Simulation summary

DFT (r2SCAN) gives Al1 Si2 Y2 [P4/mbm, no. 127] a states at the Fermi level of 0.28 per eV per atom. r2SCAN+rVV10 predicts that ordered NaI0.2Br0.8 [I4/mmm, no. 139] has a nearest neighbours (Na–Br) of 2.90 Å and a nearest neighbours (Na–I) of 3.01 Å. r2SCAN+rVV10 gives Ag2 Ge1 Mn1 Se4 [Pmn2_1, no. 31] a net magnetic moment of 0.00 μB per atom. DFT (r2SCAN) gives C3 Ga3 Mo2 Nb4 [C2/c, no. 15] an electrons per atom (filled shells, Ga 4p) of 2.1, a band centre from the Fermi level (filled shells, Ga 4p) of -3.25 eV, an electrons per atom (filled shells, C 2p) of 3.1 and a band centre from the Fermi level (filled shells, C 2p) of -5.13 eV. DFT (r2SCAN) gives Ba1 Pt2 Sb1 Sn1 [P4/nmm, no. 129] a mean Bader charge (Ba) of 1.30 e, a mean Bader charge (Pt) of -1.08 e, a mean Bader charge (Sn) of 0.51 e and a mean Bader charge (Sb) of 0.33 e. hybrid DFT (HSE06) gives Cl6 Cs3 U1 [P2_1/c, no. 14] a sizes of the largest moments within atomic spheres (U) of 2.72 μB. r2SCAN+rVV10 predicts that Ag1 Cl9 K3 Mg2 [C2/m, no. 12] has an energy above hull of 59 meV/atom, a cohesive energy of 3.33 eV/atom and a density of 2.66 g/cm³. hybrid DFT (HSE06) gives Ag2 F8 Rh1 Tl1 [P2/m, no. 10] a theoretical least direct gap of 1.69 eV, a theoretical band gap with spin-orbit coupling of 1.68 eV and a theoretical least direct gap with spin-orbit coupling of 1.68 eV. r2SCAN+rVV10 predicts that Cs2LiRhI6 [P-3m1] has a volume of 37.7 Å³ per atom. DFT (r2SCAN) predicts that V7Ni [I4/mmm] has a volume of 12.8 Å³ per atom. DFT (r2SCAN) predicts that Al1 Ge1 La3 [C2/m, no. 12] has a states at the Fermi level per eV per atom of its element (La 5d) of 0.59, a states at the Fermi level per eV per atom of its element (La 4f) of 0.056, a states at the Fermi level per eV per atom of its element (Al 3p) of 0.19, a states at the Fermi level per eV per atom of its element (Ge 4s) of 0.009 and a states at the Fermi level per eV per atom of its element (Ge 4p) of 0.16. DFT (r2SCAN) predicts that ZrFe4Ge2 [Pnnm] has an elastic constant (C11) of 184 GPa, an elastic constant (C12) of 127 GPa, an elastic constant (C13) of 114 GPa, an elastic constant (C22) of 223 GPa, an elastic constant (C23) of 79.1 GPa and an elastic constant (C33) of 275 GPa.